crystal, space group, system, theory, remark, result
LiNbO3-type LiTaO₃, -, Sc_Li, DD-RSH-CAM, a further charge may be stable, highest stable charge 2 e; lowest stable charge 0.00 e
α-As₂Se₃, -, "Ba_As, 4e Wyckoff site, 3 Se neighbours, mean distance 2.42 Å", r²SCAN+rVV10 with HSE06 band edges, this method missed its lab check, highest stable charge 1 e; lowest stable charge -1 e
tetragonal Al₂SbAs, P-4m2, "Ta_Al, ordered alloy", HSE06, a charge may not be stable, highest stable charge 2 e
tetragonal GaAlSb₂, P-4m2, "Tiᵢ, ordered alloy", HSE06, a lower state may be missing; a charge may not be stable; a further charge may be stable; this method missed its lab check, highest stable charge 2 e